Calculated properties

At the r2SCANh level, Sr16Ge7RuO32 (space group P1, triclinic) shows a net magnetization of 0.04 μ_B/atom. At the r2SCAN+U+rVV10 level, Na2Ni3O5 (space group C2/m) shows a bulk modulus of 135 GPa. At the r2SCAN level, a (110) slab of MnCoAl5 (space group Cmcm, orthorhombic) shows a specific surface energy of 1.57 J/m2. At the HSE06 level, SrGa2S4 (space group Fddd, orthorhombic) shows a computed energy band gap of 3.98 eV. Experiment gives it a band gap of 4.4 eV (orthorhombic). At the r2SCAN level, a (110) slab of SrGaTaO5 (space group C2/c, monoclinic) shows a specific surface energy of 1.17 J/m2. According to r2SCAN, BaCo2P2 (space group I4/mmm, tetragonal) has a shear modulus μ of 54 GPa and an elastic modulus of 135 GPa. According to r2SCAN, TiMo5 (space group C2/m) has a shear modulus μ of 102 GPa and an elastic modulus of 270 GPa. At the r2SCAN level, the (001) surface of Sr3Fe2O5 (space group Immm) (remark: with the H2O split) shows an E_ads(H2O) on a metal or metalloid ion of -1.36 eV and an adsorption energy difference (H2O minus NH3) at a metal or metalloid cation site of -0.77 eV. At the a search for hops corrected in HSE06 (with a learned potential, which alone relaxed some or all structures) level, Sc2Ti2O7 (space group C2/m, monoclinic) shows a HSE06 diffusion barrier for interstitial copper along the most favourable path of 0.392 eV. According to r2SCAN, Y3PtAg2 (space group P4/mmm, tetragonal) has a shear modulus μ of 31 GPa and an elastic modulus of 83 GPa. At the r2SCAN level, Sc2ZrAg (space group Fm-3m) shows a largest atom-resolved magnetic moment of 1.28 μB, a volume magnetization μ0M of 0.43 T, a magnitude of the spin polarisation P at the Fermi energy of 41 % and a FM stabilisation energy against the most favourable competing order of 79 meV per magnetic atom. At the r2SCAN level, monoclinic GeAs (space group C2/m, monoclinic) shows an electronic contribution to the dielectric constant from r2SCAN of 12.49. At the PBEsol level, Fe6Si2B (space group P-62m, hexagonal) shows a volume of 10.4 Å³/atom. At the HSEsol level, RuGa15Bi8P8 (space group P1, triclinic) shows a net magnetization of 0.00 μ_B/atom. At the r2SCAN+rVV10 level, a (001) slab of Ni4Pt5 (space group I4/mmm, tetragonal) shows an E_vac − EF of 5.60 eV. At the r2SCAN level, CsIO3 (space group R3m, rhombohedral) shows a ΔEf of -1.02 eV per atom. When CsIO3 (phase not stated) is measured, the formation enthalpy is -526.3 kJ/mol (298 K). At the r2SCAN+rVV10 level, PaIr3 (space group Pm-3m) shows a shear modulus μ of 144 GPa and an elastic modulus of 370 GPa. According to r2SCAN+rVV10, Ba2Bi2O5 (space group P2_1/c, monoclinic) has a bulk modulus of 56 GPa. According to r2SCAN, a (101) slab of Nb4Fe4Si7 (space group I4/mmm, tetragonal) has a specific surface energy of 2.36 J/m2. At the r2SCAN level, a (212) slab of LuBiO4 (space group P4/nbm, tetragonal) shows a specific surface energy of 1.13 J/m2. At the DD-RSH-CAM, as a correction to r2SCAN+rVV10 level, a (100) slab of SiTeS (space group P2_1/c, monoclinic) shows a depth of the valence band maximum below the vacuum level from DD-RSH-CAM of 6.29 eV and an electron affinity χ calculated with DD-RSH-CAM of 3.18 eV. At the HSE06 level, Mg2ZnTeS2 (space group Cmc2_1, orthorhombic) shows a computed energy band gap of 3.47 eV. At the r2SCAN+U level, Mn2O3 (space group Pbca) shows a shear modulus μ of 53 GPa and an elastic modulus of 143 GPa. At the r2SCAN+rVV10 level, In5Bi2 (space group C2/m, monoclinic) shows a volume of 28.2 Å³/atom.